PBE+D3(BJ) gives HgZnSeTe [P2] (+3% biaxial strain in the (001) plane, other dimensions held) a theoretical band gap of 0.0 eV.
PBE predicts that Ti3Nb3Al2C4 (titanium niobium aluminum carbide) [P-3m1] (+3% biaxial strain in the (0001) plane) has a theoretical band gap of 0.0 eV.
HSEsol predicts that Li2CrO4 [Cmcm] has a theoretical band gap of 3.8 eV.
PBE predicts that an isolated sheet of ZnH2O2 has a theoretical band gap of 2.3 eV.
optB88-vdW predicts that Ti4Si3Ge [P2/m] (+1.2% biaxial strain in the (001) plane) has a theoretical band gap of 0.0 eV.
PBE0@PBE gives CsLuS2 (cesium lutetium sulfide) [R-3m] a theoretical band gap of 3.8 eV.
HSE06 gives WHfS3Se [P3m1] a theoretical band gap of 0.0 eV.
HSE03 predicts that wolframite InTaO4 [P2/c] has a theoretical band gap of 4.9 eV.
GW (G0W0 from PBE) gives HfSSe [P3m1] (+4.5% uniaxial strain along [0001], other dimensions held) a theoretical band gap of 1.3 eV.
GW (G0W0 from PBE) gives ScGe2NbO6 [Amm2] (-3% biaxial strain in the (001) plane) a theoretical band gap of 4.2 eV.
r²SCAN predicts that Mg3CdNi4O8 (magnesium cadmium nickel oxide) [Pm] (on the lattice of Mg3CdZn4O8) has a theoretical band gap of 0.2 eV.
HSE06@PBE predicts that HfSnGeSi3N8 [Pm] (at 6 GPa) has a theoretical band gap of 3.3 eV.
LDA predicts that CSiO4 [R-3m] (at 8 GPa) has a theoretical band gap of 2.7 eV.
optB88-vdW gives Ta3Nb2C5 (tantalum niobium carbide) [Cm] (+1.5% uniaxial strain along [001], other dimensions held) a theoretical band gap of 0.0 eV.
PBE predicts that HfTiSi4 (hafnium titanium silicide) [Amm2] (-0.75% uniaxial strain along [100]) has a theoretical band gap of 0.0 eV.
PBE0@PBE predicts that KO3Br [R3m] (+2.4% uniaxial strain along [1-100], other dimensions held) has a theoretical band gap of 6.3 eV.